Calculations on interstitial H in magnesium scandium oxide Mg2Sc2O5 in Pbam with r2SCAN, against HSE06's band edges yield a formation energy of H_i⁺ at the VBM relative to H2 gas of -1.97 eV.
Calculations on interstitial H in AlAsSi2Te6 in R3 with r2SCAN+rVV10, against HSE06's band edges yield a formation energy of H_i⁺ at the VBM relative to H2 gas of 0.89 eV.